## trigonal Al1 As3 In5 P3 in #156
PET-OMAD-S (machine-learned potential) results
shear modulus (Hill average): 29.35 GPa
Young's modulus (Hill average): 75.92 GPa
elastic constant C11: 107.2 GPa
elastic constant C12: 41.93 GPa
elastic constant C13: 34.65 GPa
elastic constant C33: 114.3 GPa

## cubic Mg3 Mn1 O4 in #221, (001)-plane biaxial strain: +2%, cell clamped out of plane
DFT (PBEsol) results
largest spin moment on one atom: 4.275 μB
mean in-plane stress, positive in tension: 6.600 GPa